compound  symmetry  case  functional  remark  result
vitreous Zn2SiO4  -  reaction Si-O + CH3OH → Si-OCH3 + H-O of one molecule with one Si-O bond, for one 1.58 Å Si–O bond chosen for a low-energy transition state, attacked Si bonded to 4 O, leaving O bonded to 1 Si and 1 Zn with a bond angle of 136°  PBE0-D3(BJ) on r2SCAN+rVV10 geometries  a learned potential made the glass; the attacked bond doesn't fully break  calculated Eg (supercell, Γ, product state) 4.77 eV
amorphous Ga-Zn oxide (Ga:Zn = 5:1)  -  O atom (bonded to 2 Ga and 1 Zn; 2.85 Å from the defect) at interstitial H (charge -1; as a hydroxyl; nearest metals Ga at 2.3 Å, Ga at 2.4 Å, Ga at 2.6 Å, Ga at 2.7 Å and Zn at 3.1 Å)  LAK on r2SCAN geometries  such values missed their lab check; a learned potential made the glass; metals trap two of the electrons  ¹⁷O quadrupole coupling constant (C_Q) 5.26 MHz
NH2/NH-terminated β-Si3N4(0001) with 6.0 NH2 nm⁻² and 6.0 NH nm⁻²  -  surface N atom (bonded to H and Si, and to Zr of the adsorbate; accepting an H bond from N; 0.1 Å above the adsorbate-free surface's top heavy atom) beside the adsorbed product of the step N-Zr(NEtMe)3* + NH3 → N-Zr(NH2)(NEtMe)2* + HNEtMe (earlier: Zr(NEtMe)4 binds at N-H and loses NEtMe as HNEtMe), coverage = 0.67/nm2  r2SCAN ΔSCF on r2SCAN+rVV10 geometries  its lab check passed, but had no case like this; the product may have lower forms  N 1s BE (vs. E_vac of the adsorbate-free surface, one-point calibration to experiment) 400.16 eV; binding energy offset of the nitrogen 1s photoemission peak from the substrate's own peak -0.26 eV; N 1s initial-state shift vs. the substrate line -0.27 eV; final-state contribution to the N 1s core-level shift relative to the substrate peak 0.01 eV
antiparallel bilayer of CdI2-type ZnCl2 on GaS in AbbA CbA stacking  -  sites labeled bottom to top, uppercase for anions and lowercase for cations, strained to the same lattice parameter  rev-vdW-DF2  not checked against measurements  valence-band maximum (VBM) vs. vacuum above the slab -6.352 eV; CBM energy referenced to the top-surface vacuum level -3.891 eV
4H-SiC  -  Hf atom occupying a C lattice site (Hf_C), 4H, neutral Hf_C(h), relaxed off-center, Hf_i–V_C-like  HSE06 (partly with r2SCAN force constants) + T-matrix  not checked against measurements; from a small supercell, whose images affect the defect strongly  ν_res, lowest resonant scattering frequency of phonons, sharp or broad, from phase shifts 3.2 THz
an extra K atom in amorphous Ru50Zr50  -  relaxed from the largest voids, mean over sites  DFT-r2SCAN  not checked against measurements; a learned potential made the glass  dissolution energy relative to bulk K 3.86 eV; saddle-point energy of the lowest-barrier hop relative to bulk K 4.97 eV
tetragonal SrTiO3  I4/mcm  Sr vacancy (V_Sr), overall spin moment 1 μB when the defect charge is -1, 0 μB when it is -2  HSE06 + one-dimensional multiphonon theory  one charge is never the lowest (negative U); depends on the cell's size; may include a distortion of the host itself; from an extrapolated curve; other routes probably dominate; such values missed their lab check badly, and real capture can be far faster  σp(T = 300 K) for direct multiphonon capture of a hole at a defect of charge -2 2.7e-17 cm²; σp(T = 150 K) for direct multiphonon capture of a hole at a defect of charge -2 7.7e-19 cm²; σp(T = 450 K) for direct multiphonon capture of a hole at a defect of charge -2 1.2e-16 cm²; hole capture coefficient Cp at 300 K by direct multiphonon capture, initial charge state -2 1.8e-10 cm³/s; Ea of the hole-capture cross-section σp(T) around 300 K (initial charge state q = -2) 0.11 eV
polar orthorhombic (Pca21) Hf0.5Zr0.5O2 with La on 6.25% of the cation sites and Ta on 6.25% of the cation sites  -  (001) film at -2% biaxial strain, one quasi-random Hf14Zr14La2Ta2O64 cell, uniform polarization reversal with oxygen crossing the cation planes, through Pbcm  DFT-r2SCAN  the same calculation in r2SCAN+rVV10 missed its lab check; real films switch at far lower fields  forward-switching intrinsic Ec, from the steepest gradient of the energy–polarization path 16.4 MV/cm; homogeneous-switching coercive field from the path's steepest slope, backward 15.0 MV/cm
subsurface interstitial S under the Ru(10-10) surface  -  1.4 S atoms/nm², most stable site 2.15 to 4.3 Å deep  RPBE on rescaled rev-vdW-DF2 geometries  the same calculation in rev-vdW-DF2 missed its lab check on pure metals; metastable, as a structure with a displaced host atom lies lower  energy of absorption of sulfur with respect to gaseous H2S minus H2 (negative when exothermic) 3.96 eV; energy referenced to sulfur adsorbed on the surface 6.21 eV
monoclinic ZrO2  P21/c  C on O's site next to Ga on Zr's site, in its lowest form at each charge  DFT-HSE06  not checked against measurements  (2+/+) double donor level above the valence band 3.19 eV; shift per unit pressure of the (+2/+1) defect level measured from the valence band edge, ET − EV -14 meV/GPa; pressure coefficient of the depth of the (+2/+1) charge transition level below the conduction band edge 11 meV/GPa
isolated Co adatom on a pseudomorphic Ni monolayer on Cu(111)  -  -  DFT-PBEsol  the added element's arrangement is assumed  d_min(adatom–Ni) at the lowest-energy adsorption site 2.19 Å; adatom height at the lowest-energy site, relative to the outermost atom of the clean surface 1.53 Å; Bader charge at the most stable site 0.20 e; adatom local spin magnetic moment, magnitude, by Hirshfeld analysis at the energetically most favorable site 2.18 μ_B; relative energy of the hcp site with respect to the fcc site -0.083 eV
AlN(10-10) with one OH on each top Al and one H on each top N  -  recoil ejection of Al(OH) from the surface, COM kick to Al(OH) along the outward normal, E_recoil = 15.55 eV, 3 Al-N bonds to slab, group's Al at depth 2.16 Å from topmost atom, A_cell = 0.93 nm², T = 0 K, one run  r2SCAN molecular dynamics  -  restoring force on Al(OH) at 79.76 fs 0.59 eV/Å; restoring force on Al(OH) at 104.53 fs 0.02 eV/Å
amorphous In-Zn mixed oxide with a molar In-to-Zn ratio of 2:1  -  O atom (neighbours In at 2.09 Å (which has 6 O), In at 2.19 Å (6 O), In at 2.25 Å (5 O); 2.56 Å from the defect) at interstitial H (charge -1; as H on metal; nearest metals In at 1.8 Å, In at 1.9 Å, Zn at 2.6 Å, In at 3.2 Å and Zn at 3.5 Å)  HSE06 ΔSCF on r2SCAN geometries  not checked against measurements; a learned potential made the glass; usually not the lowest form at this charge; without the cell's charged background, about 0.2 eV higher per unit of positive charge  core-electron binding energy shift ΔCEBE of O 1s from the O mean in the defect-free film -1.04 eV
Ta5N6  P63/mcm  F trapped at a vacancy of N, F next to 4 Ta and 4 N, including the vacancy's formation, F taken from F2 gas, removed N referred to the pure element  DFT-r2SCAN  not checked against measurements; the real crystal is probably full of vacancies, unlike this ideal one  solution energy without ZPE correction -0.47 eV; ZPE-corrected solution energy -0.45 eV
the gas-phase oxidative addition CuCp + HI → CuHCpI  -  -  PW6B95-D3(BJ)//ωB97X-D3(BJ)  the same calculation in ωB97M-V missed its lab check on transition metals' reaction enthalpies; a species has a lower, rearranged form; a species is a high-lying triplet, not what would really form  heat of reaction ΔH at 298 K 42.4 kJ/mol
the gas-phase dissociation NiMe2(cod) → NiMe2 + cod  -  cod: 1,5-cyclooctadiene  ωB97M-V//ωB97X-D3(BJ)  not checked against measurements; a ground state's spin is unsure  BDE at 0 K 1.41 eV
Pb2ZrTiO6  R3m  Br on O's site, on the 9b site with 1 Ti + 1 Zr neighbours at a mean 2.05 Å  DFT-r2SCAN  -  bromine Bader net charge at a total defect charge of +1 -0.62 e
amorphous 1:3:6 indium-gallium-zinc oxide  -  Zn atom (bonded to 4 O; 3.60 Å from the defect) at interstitial H (charge -1; as a hydroxyl; nearest metals Zn at 2.3 Å, Zn at 2.5 Å, Ga at 2.6 Å, Ga at 2.6 Å and Zn at 2.7 Å)  DFT-r2SCAN  such values missed their lab check; a learned potential made the glass; it may ionize in a larger cell; metals trap two of the electrons, and in HSE06 such forms are almost never as stable as charge +1  nuclear quadrupole coupling constant C_Q of ⁶⁷Zn -25.5 MHz; electric field gradient asymmetry parameter 0.58
HfF4 (100)  -  reaction Hf* + 4 F* + 2 THF(g) → Hf vacancy + HfF4(THF)2(g) at a top Hf atom (originally bonded to 6 F), surface area of 1.52 nm² per cell  r2SCAN+rVV10  not checked against measurements  overall energy of reaction per atom etched 1.57 eV
HfSiO4  I41/amd  N atom occupying an O lattice site (N_O), M_tot = 1 μ_B at q = +2, M_tot = 0 μ_B at q = +1, metastable state at q = +1  DD-r2SCAN  one charge is never the lowest (negative U); the same atoms are lower as another defect  ΔQ (+2/+1) 2.29 amu^½ Å; max. atomic displacement, +2/+1 0.12 Å
Zn(C2H5)F adsorbate on Pt(111)  -  -  detailed balance with unit sticking on optB88-vdW//rev-vdW-DF2  the same calculation in rev-vdW-DF2 missed its lab check on binding energies  log10(k_des/s⁻¹) at 200 °C 3.6; log10(k_des/s⁻¹) at 300 °C 5.7; log10(k_des/s⁻¹) at 400 °C 7.2
bare rutile TiO2(110)  -  reaction H2 → H* + H* (dissociative adsorption), 1.15 nm² cell  r2SCAN+rVV10  sensitive to the slab's thickness  ZPE(TS) − ZPE(adsorbed state) -0.02 eV; change in the transition-state energy on including ZPE, versus separated reactants 0.09 eV; ΔE_ZPE of adsorption, prior to reaction 0.11 eV
vitreous CaMgSi2O6  -  reaction Mg-O + HF → Mg-F + H-O of one molecule with one Mg-O bond, one typical site: 1.97 Å bond, attacked Mg with 4 O neighbors, leaving O with 1 Si and 2 Mg neighbors, angles to the bond 112° and 125°  PBE0-D3(BJ) on r2SCAN+rVV10 geometries  a learned potential made the glass; the molecule falls apart with no barrier; the attacked bond doesn't fully break  calculated Eg (supercell, Γ, product state) 6.62 eV
clean Cu2O(111)  -  Si atom (bonded to 2 N and 2 C) of intact adsorbed SiMe2(NMe2)2, coverage = 0.81/nm2  HSE06 ΔSCF on r2SCAN+rVV10 geometries  not checked against measurements; another termination may be more stable; the surface is metastable, as it has a lower form  Si 2p3/2 binding energy shift with respect to Si bound to 2 N and 2 C in gas-phase bis(dimethylamino)dimethylsilane 0.72 eV